Calculated properties

crystal & symmetry & case & theory & remark & result \\
\hline
a-InGaZnO (In:Ga:Zn = 1:3:6) & - & Zn atom (bonded to 5 O at 1.92 to 2.33 Å), undefected host, quenched structure no. 6 & LAK on r2SCAN geometries & such values missed their lab check; a learned potential made the glass & ⁶⁷Zn C_Q -18.1 MHz \\
amorphous SiO2 with 4.1 F per nm² & - & etch step (*O)SiF3 + FNO(g) → *ONO + SiF4(g) (FNO breaking the last Si-O back bond; once the site has reacted with 2 HF), at the Si that starts bonded to F at 1.56, F at 1.57, F at 1.57 and O at 1.60 Å, whose 1.60 Å bond breaks, 1.45 nm² cell & HSE06-D3(BJ)//r2SCAN+rVV10 & not checked against measurements; one patch of a glass that a learned potential made; one site of one small amorphous model; the surface is metastable, as it has a lower form & energy change on adsorption of the intact reactant (negative if bound) -0.35 eV; reaction energy from separated reactants to separated products 0.30 eV; rxn energy (sep. reactants → sep. products, best site found) 0.05 eV; final-state energy relative to the separated reactants (products still adsorbed) 0.21 eV \\
adsorbate-free Si(111) (2×2) surface with adatoms and rest atoms & - & Cl atom (bonded to Si of the surface) of reacted SiCl4 (split into Cl3Si (on Si) and Cl (on Si)), adsorbate coverage of 0.65 per nm² & r2SCAN ΔSCF on r2SCAN+rVV10 geometries & not checked against measurements; the real surface's full reconstruction is left out; other products may be lower & Cl 2p3/2 core-level shift (CLS) from the line of Cl bound to Si in gas-phase SiCl₄ -3.02 eV; initial-state term of ΔE_B(Cl 2p3/2) relative to Cl attached to Si in SiCl₄ gas -0.77 eV; final-state relaxation contribution to the Cl 2p3/2 chemical shift from chlorine bonded to silicon in the free SiCl₄ molecule -2.25 eV \\
rutile (titania) & - & platinum substitutional on titanium, charge -2, atom: Ti with 6 O at 1.89 to 2.00 Å, 3.6 Å from the defect & r2SCAN ΔSCF & such values missed their lab check, which had only other elements; the ground state's spin is unsure; less sure, as charge may have moved towards the hole & Ti 2p core-level binding energy shift from the defect-free crystal -1.68 eV; final-state contribution to the Ti 2p core-level shift relative to the perfect crystal -1.12 eV \\
Mo₂C (dimolybdenum carbide) & Pbcn, No. 60 & V_Mo–O complex, O coordinated by 5 Mo and 2 C, vacancy formation energy included, O referenced to O₂ gas and removed Mo to elemental Mo & DFT-r2SCAN & not checked against measurements; a lower form may have been missed & heat of solution without zero-point correction 0.87 eV; ZPE-corrected solution energy 0.90 eV \\
ZrF₄ + TiCl₄ → ZrClF₃ + TiCl₃F (gas-phase ligand exchange) & - & - & PW6B95-D3(BJ)//ωB97X-D3(BJ) & not checked against measurements & H(products) − H(reactants) at 298 K 0.6 kJ/mol \\
Y₂O₃ (amorphous) & - & reaction Y-O + H2 → Y-H + H-O of one molecule with one Y-O bond, for cleavage of one 2.29 Å bond selected for a low transition-state energy, where the attacked Y has 6 O neighbors and the departing O has 3 Y neighbors, with angles of 104° and 151° to the bond at that O & r2SCAN+rVV10 & barely checked against measurements; a learned potential made the glass; probably about 0.2 eV too low, to judge by coupled cluster on molecules; the search is unsure in glasses with a metal; the attacked bond doesn't fully break & transition-state energy relative to the gas-phase molecule and pristine glass 0.26 eV \\
cleavage of the Si–C bond in Si(OH)₃-CH₃, a molecular model of low-k organosilicate glass, by the F⁻ ion in water & - & extra explicit waters: 6, etchant: 1 M, mechanism: associative & LC-ωPBE-D3(BJ)/SMD//B3LYP-D4 & this method missed its lab check; the change with temperature is unreliable & lg(k/s⁻¹) per bond from Eyring theory at 80 °C and c(etchant) = 1 mol/L -12.9 \\
monoclinic hafnia & - & complex of a magnesium substitutional on hafnium and a tungsten substitutional on hafnium, charge -1, spin 1/2, about C1 symmetry, nucleus: O with 1 W at 1.96 Å, 1 Hf at 2.03 Å and 1 Mg at 2.04 Å, 1.96 Å from the atom with the most spin & PBEsol on HSE06 geometries & - & Fermi contact hyperfine coupling a_iso of ¹⁷O 0.15 MHz; anisotropic ¹⁷O hyperfine coupling constant b (A∥ = a + 2b) -5.23 MHz; ¹⁷O quadrupolar coupling constant C_Q -2.60 MHz; net spin within the atom's Voronoi cell 0.042 electrons \\
Zr-doped layered hexagonal Al₀.₇₅Sc₀.₂₅N with charge-compensating cation vacancies (Zr on 6.25%, vacancies on 2.08% of cation sites), layers held flat & - & wz (0001) in-plane lattice, ε_∥ = -3%, 1 SQS, Al₃₂Sc₁₂Zr₃N₄₈ & HSE06 on r2SCAN+rVV10 geometries & not checked against measurements & valence band maximum relative to that of the wurtzite film, aligned at the anions 0.39 eV; bottom of the conduction band relative to that in the wurtzite film after aligning at the anion sites -0.16 eV \\
the gas-phase abstraction Al(CH3CH(CH3)O)(CH3)2 + H → Al(CH3CH(CH3)O)(CH2)(CH3) + H2 & - & - & transition-state theory with Eckart tunneling on CCSD(T)//ωB97X-D3(BJ) & this method's rates of abstraction were about tenfold off measurements & log10 of the high-pressure-limit rate constant (cm³ molecule⁻¹ s⁻¹) at 100 °C -15.3; log10 of the high-pressure-limit rate constant (cm³ molecule⁻¹ s⁻¹) at 200 °C -14.4; log10 of the high-pressure-limit rate constant (cm³ molecule⁻¹ s⁻¹) at 300 °C -13.8; log10 of the high-pressure-limit rate constant (cm³ molecule⁻¹ s⁻¹) at 400 °C -13.4 \\
β-gallium(III) oxide & C2/m, No. 12 & complex of a zirconium substitutional on gallium and a vacancy on the oxygen sublattice, mean bond lengths 2.00 Å to the 6 O neighbours of the Ga site and 1.87 Å to the 3 Ga neighbours of the O site, net magnetization 1 μB at charge +2 and 0 μB at charge +1, metastable configuration of charge +2 & DFT-HSE06 & one charge is never the lowest (negative U); the pair isn't bound at some charges & mass-weighted atomic displacement between the relaxed +2 and +1 charge states 3.75 amu^½ Å; largest atomic displacement between the +2 and +1 charge states 0.27 Å \\
the aqueous equilibrium [Ca(C3H2O4)(H2O)7] ⇌ [Ca(C3H2O4)(OH)(H2O)5]⁻ + H2O + H⁺ & - & ligand, in any protonation state: malonate & PBE0-D3(BJ)/SMD//B3LYP-D4 with 12 explicit outer waters & the same calculation in ωB97M-V/SMD missed its lab check; the method's mean absolute error on like measurements is 2.2 log units & acid dissociation exponent at 25 °C 10.5 \\
rhombohedral BTO & - & selenium substitutional on oxygen & DFT-HSE06 & a further charge may be stable & most positive stable charge state 4 e; lowest stable charge state q 0.00 e \\
Ir(100) surface step from IrO(acac)* to Ir(acac)* + O* & - & acac: acetylacetonate & harmonic transition-state theory on optB88-vdW//rev-vdW-DF2 & the same calculation in rev-vdW-DF2 missed its lab check on barriers & log10(k_1/s⁻¹), forward step, T = 200 °C 6.1; log10(k_1/s⁻¹), forward step, T = 300 °C 7.4; log10(k_1/s⁻¹), forward step, T = 400 °C 8.3; common logarithm of the rate constant of the back reaction in s⁻¹ per site, at 300 °C and unit coverages 4.7 \\
AlH(CH₃) adsorbed on the CH₂CHCH₂-precovered (2.9 nm⁻²), Al/Ir-terminated IrAl(110) surface & - & A = 1.02 nm² & rev-vdW-DF2 & a bond is so stretched that an adsorbate may be little more than its pieces & net Bader charge of the adsorbate 1.00 e; ΔWF on adsorption -0.17 eV; highest unscaled harmonic adsorbate frequency ω_max 3006 cm^-1 \\